Calculated properties

Compound & Space group & Method & Result \\
\hline
orthorhombic InBPAs & Pmm2 & DFT-PBEsol & transverse speed of sound in a polycrystal 2.827 km/s; elastic Debye temperature 354.1 K \\
orthorhombic Cu$_2$GeS$_3$ & Cmc2$_1$ & DFT (LDA) & mean electron effective mass 0.11 electron masses \\